Calculated properties

1. Ba2Pd4Bi3Sb (P-4m2): r2SCAN+rVV10 electron occupation of the 5p subshell per barium atom 6.0, occupied Ba 5p band centre relative to E$_F$ -13.62 eV, electron occupation of the 4d subshell per palladium atom 9.4, occupied Pd 4d band centre relative to E$_F$ -3.01 eV, electron occupation of the 6s subshell per bismuth atom 1.8, occupied Bi 6s band centre relative to E$_F$ -11.16 eV
2. YRuGa5 (P4/mmm): r2SCAN meta-GGA ρλ figure of merit along the worst transport axis 19.2 ×10⁻¹⁶ Ω m²
3. Au8GaSi2 (C2/m): r2SCAN meta-GGA density of states at the Fermi level 0.25 per eV per atom
4. HfNbRu$_2$ (P4/mmm, no. 123): r2SCAN meta-GGA density of states at the Fermi level 0.78 per eV per atom